Computed values

- MgCd2HgTe4 in Pm, neutral Te vacancy (next to 1 Cd, 1 Hg and 2 Mg), 32-atom cell: hybrid DFT (HSE06) avg. 1NN radial relaxation around the defect (+ outward, − inward) -0.171 Å, largest displacement magnitude among host-lattice atoms 1.977 Å
- S1 Te1 Y2(11-20) slab in P6₃/mmc, 8.0 Å thick layer: DFT (LDA) near-Fermi-level density of states (DOS, window half-width ≈ 0.2 eV) 0.773 states/eV per atom
- Bi1 C1 Ge1 Sc4 in P2₁/m, neutral missing carbon atom (v_C), relative to the pure elements, supercell of 28 atoms: PET-OMAD-S (machine-learned potential) defect formation energy 2.0 eV
- Cl6 Co1 Li1 Rb2(11-20) slab in P-3m1, 6.8 Å thick layer: r2SCAN+rVV10 electron affinity (EA) 4.5 eV
- Br12 Mo1 Rb2 W1 in R-3m: DFT (PBEsol) near-Fermi-level density of states (DOS, window half-width ≈ 0.4 eV) 0.517 states/eV per atom, spin polarization near E_F 64.71 %, maximum spin magnetic moment on a single atom 1.162 μB
- Al1 Au8 in I4/mmm: r2SCAN+SOC near-Fermi-level density of states (DOS, window half-width ≈ 0.4 eV) 0.316 states/eV per atom
- Bi2 La2 P1 Sc2 in I4/mmm, neutral phosphorus-on-bismuth antisite (P_Bi), relative to the pure elements, supercell of 35 atoms: DFT (r2SCAN) defect formation energy 0.0 eV
- Al2 As7 Ga6 Sb1 in Pmm2, neutral missing arsenic atom (v_As) (site 2 of 4), relative to the pure elements, supercell of 32 atoms: DFT (PBEsol) defect formation energy 3.4 eV
- F1 Nd1 Se1 in P4/nmm: DFT (PBEsol) average volume per atom 19 A^3/atom
- Al7 Ti1 in P2/m: rev-vdW-DF2 near-Fermi-level density of states (DOS, window half-width ≈ 0.4 eV) 0.477 states/eV per atom
- S2 Sc3 Se1(100) slab in Immm, 5.5 Å thick layer: r2SCAN+SOC (remark: doubtful: it includes the strain energy of another functional's geometry) surface energy σ 1.0 J/m^2
- Ca2 Pd1 Pt3 Si4 in C222, germanium on the silicon site (Ge_Si) (site 2 of 3), 1 out of 12: DFT (PBEsol) substitution energy 0.5 eV